Computed values

PBEsol ΔSCF on r2SCAN geometries gives a Zr atom (bonded to 8 O at 2.07 to 2.50 Å; 4.0 Å from the defect's centre; 3.1 Å into the monoclinic ZrO2(010) from the electrode's outer plane) at C on O's site (0.8 Å outside the electrode's outer plane) in a stack of monoclinic ZrO2(010) between TiN(001) electrodes with 5.5 more O per nm² (remark: atoms' shifts narrowly missed their lab check; one small model of the interface; includes a wider rearrangement of the stack; atoms move off their sites; a final state screened by an electron from the metal, up to 1 eV under the poorly screened one; the shift's zero is unsure by a few tenths of an eV) a Zr 3d CLS vs. the average BE 3–5.5 Å from the metal in defect-free m-ZrO<sub>2</sub>(010) of 0.17 eV, a Zr 3d binding-energy shift excluding final-state screening, referenced to the average 3 to 5.5 Å from the metal in monoclinic ZrO<sub>2</sub>(010) without the defect of 0.46 eV and a core-hole screening contribution to the Zr 3d BE shift, referenced to the average over sites 3–5.5 Å from the metal in defect-free m-ZrO<sub>2</sub>(010) of -0.29 eV.

PBEsol ΔSCF on r2SCAN geometries gives C on O's site next to Ge on Zr's site in monoclinic ZrO2 in P21/c (charge -2, on the O site with 4 Zr at 2.15 to 2.27 Å, atom: Zr with 6 O at 2.07 to 2.29 Å and 1 C at 2.26 Å, 2.3 Å from the defect) (remark: such values missed their lab check, which had only other elements) a Zr 3d core-electron binding energy shift (ΔCEBE) relative to the pristine lattice of -1.21 eV.

PBEsol ΔSCF on HSE06 geometries predicts that a Zr atom (bonded to 7 O at 2.02 to 2.28 Å; 3.0 Å from the defect's centre; 3.2 Å into the amorphous ZrO2 from the interface) at an O vacancy (charge +2; 1.7 Å into the amorphous ZrO2 from the interface) in a stack of amorphous ZrO2 on amorphous Al2O3 (remark: atoms' shifts narrowly missed their lab check; one small model of the interface; includes a wider rearrangement of the stack) has a Zr 3d BE shift (reference: mean peak position inside the amorphous ZrO<sub>2</sub>, defect absent) of 0.49 eV, an initial-state contribution to the Zr 3d core-level shift relative to the mean line position inside defect-free amorphous ZrO<sub>2</sub> of 0.50 eV and a final-state contribution to the Zr 3d core-level shift relative to the mean line inside defect-free amorphous ZrO<sub>2</sub> of -0.01 eV.

PBEsol ΔSCF on HSE06 geometries predicts that a Zr atom (bonded to 6 O at 2.04 to 2.25 Å; 2.3 Å from the defect's centre; 1.0 Å into the orthorhombic Hf0.5Zr0.5O2 from the interface) at an O vacancy (charge -1; spin moment 1 μB; 0.3 Å into the orthorhombic Hf0.5Zr0.5O2 from the interface) in a stack of amorphous SiO<sub>2</sub> with an orthorhombic Hf<sub>0.5</sub>Zr<sub>0.5</sub>O<sub>2</sub>(100) overlayer (remark: atoms' shifts narrowly missed their lab check; one small model of the interface; the alloy is an ordered stand-in; the mean of any spin-split line; includes a move of the unpaired electrons, which photoemission may not show) has a core-level Zr 3d binding-energy shift (relative to the mean line inside the orthorhombic Hf0.5Zr0.5O2 without the defect) of -1.31 eV.

r2SCAN ΔSCF gives nitrogen incorporated on the oxygen sublattice next to an oxygen vacancy (NO–VO) in ordered Hf<sub>0.5</sub>Zr<sub>0.5</sub>O<sub>2</sub> in Pc (polar orthorhombic phase, Hf and Zr in alternate (001) planes, charge +1, on the O site with 2 Hf at 2.04 to 2.13 Å and 1 Zr at 2.17 Å and the O site with 2 Hf at 2.13 to 2.25 Å and 2 Zr at 2.13 to 2.26 Å, atom: Zr with 5 O at 2.06 to 2.17 Å and 1 N at 2.13 Å, 2.1 Å from the defect) (remark: such values missed their lab check, which had only other elements) a Zr 3d core-electron binding energy shift (ΔCEBE) relative to the pristine lattice of -0.28 eV, an initial-state component of the zirconium 3d XPS chemical shift, referenced to the defect-free host of -0.17 eV and a ΔE<sub>B</sub>(Zr 3d) due to final-state effects (vs. the pristine host) of -0.11 eV.

PBEsol ΔSCF on r2SCAN geometries predicts that a vacancy of Zr in ZrSiO4 in I41/amd (charge -4, atom: Zr with 8 O at 1.97 to 2.45 Å, 3.5 Å from the defect) (remark: such values missed their lab check, which had only other elements) has a Zr 3d core-electron binding energy shift (ΔCEBE) relative to the pristine lattice of -1.36 eV.

r2SCAN ΔSCF on HSE06 geometries predicts that a Zr atom (bonded to 5 O at 1.90 to 2.21 Å; 2.8 Å into the amorphous ZrO2 from the SiO2/ZrO2 interface nearest the channel's lower face) in a stack of ZrO<sub>2</sub>/SiO<sub>2</sub> (IL)/Si(001) (remark: atoms' shifts narrowly missed their lab check; one small model of the interface; a final state kept from drawing electrons into an empty level) has a zirconium 3d binding energy minus its average over the interior of the amorphous ZrO<sub>2</sub> layer of -0.06 eV.

r2SCAN ΔSCF on HSE06 geometries gives a Zr atom (bonded to 7 O at 2.04 to 2.29 Å; 6.4 Å into the orthorhombic Hf0.5Zr0.5O2 from the interface) in a stack of amorphous Al<sub>2</sub>O<sub>3</sub> with an orthorhombic Hf<sub>0.5</sub>Zr<sub>0.5</sub>O<sub>2</sub>(100) overlayer (remark: atoms' shifts narrowly missed their lab check; one small model of the interface; the alloy is an ordered stand-in) a Zr 3d binding energy minus its mean value inside the orthorhombic Hf<sub>0.5</sub>Zr<sub>0.5</sub>O<sub>2</sub> of -0.09 eV.